Computed values

Calculations on a (0001) slab of Mo2W2Ta (R-3m, rhombohedral) (13.7 Å film) with HISS yield a density of states within about 0.2 eV of the Fermi level of 0.487 states/eV per atom.

With HISS, we obtain for the (11-20) surface of ZrAuCu (P-6m2) (11.2 Å film) a density of states within about 0.2 eV of the Fermi level of 0.619 states/eV per atom.

Calculations on a (0001)-oriented slab of Ni3Rh2 (about 10 Å thick ({111} on the underlying cubic axes), with Co for the outermost Ni) with HISS yield a density of states within about 0.2 eV of the Fermi level of 0.219 states/eV per atom, a spin polarisation near the Fermi level of 34.28 % and a largest spin moment on one atom of 2.377 μB.

Calculations on CoLa4Te2 (I4/mmm, tetragonal) with hybrid DFT (HSE06) yield a density of states within about 0.2 eV of the Fermi level of 0.567 states/eV per atom.

Calculations on a (11-20) slab of Hf2S (P63/mmc, hexagonal) (5.0 Å film) with DFT (r2SCAN) yield a density of states within about 0.2 eV of the Fermi level of 1.013 states/eV per atom.

With DFT (r2SCAN), we obtain for a (010) slab of SnAg5Se6 (C2/m, monoclinic) (11.6 Å film) a density of states within about 0.2 eV of the Fermi level of 0.490 states/eV per atom.

With v2-sregTM, we obtain for a (100) film of Zr2Nb (about 8 Å thick) a density of states within about 0.2 eV of the Fermi level of 1.385 states/eV per atom.

Calculations on a (110) slab of Al2CuPtRu2 (P4/mmm, tetragonal) (8.5 Å film) with r²SCAN+rVV10+SOC yield a density of states within about 0.2 eV of the Fermi level of 0.879 states/eV per atom.

Calculations on the (101) surface of Cu2Al5 (I4/mmm) (8.3 Å film) with HSEsol (remark: doubtful) yield a density of states within about 0.2 eV of the Fermi level of 0.317 states/eV per atom.

With DFT (r2SCAN), we obtain for a (11-20) slab of Al4CoRh2Ir (R-3m, rhombohedral) (6.2 Å film) (remark: doubtful) a density of states within about 0.2 eV of the Fermi level of 0.369 states/eV per atom and a spin polarisation near the Fermi level of -9.68 %.

With hybrid DFT (HSE06), we obtain for the (001) surface of MgAgBi (P4/nmm) (6.9 Å film) a density of states within about 0.2 eV of the Fermi level of 0.142 states/eV per atom.

With r²SCAN+SOC, we obtain for CuAg (P4/nmm, tetragonal) a density of states within about 0.2 eV of the Fermi level of 0.286 states/eV per atom.

Calculations on a (100) slab of RhIrLaAs2 (P4/nmm, tetragonal) (4.3 Å film) with hybrid DFT (HSE06) yield a density of states within about 0.2 eV of the Fermi level of 0.287 states/eV per atom.

Calculations on a (11-20) slab of Ga2ZnPdSc4 (R-3m, rhombohedral) (4.7 Å film) with hybrid DFT (HSE06) yield a density of states within about 0.2 eV of the Fermi level of 0.569 states/eV per atom.

With DFT (r2SCAN), we obtain for Cu3NiCo3 (Imm2, orthorhombic) a density of states within about 0.2 eV of the Fermi level of 0.616 states/eV per atom, a spin polarisation near the Fermi level of -57.73 %, a shear modulus (Hill average) of 77.22 GPa, a Young's modulus (Hill average) of 203.9 GPa, a largest spin moment on one atom of 1.993 μB and a Poisson's ratio (Hill average) of 0.320.

With DFT (PBEsol), we obtain for a (110) slab of PdPt3Hf2 (P4mm, tetragonal) (9.7 Å film) (remark: doubtful) a density of states within about 0.2 eV of the Fermi level of 0.426 states/eV per atom.